DFT results

| crystal | symmetry | theory | result |
|---|---|---|---|
| ZrPtNi2Pd2 | Imm2, no. 44 | EAM (force field) | volume per atom 15 Å³ per atom |
| Zr3GeO8 | I-42m | HSE06 | theoretical widest band gap in the vicinity of the Fermi level 5.733 eV; theoretical E_gap (HOMO-LUMO) 5.733 eV |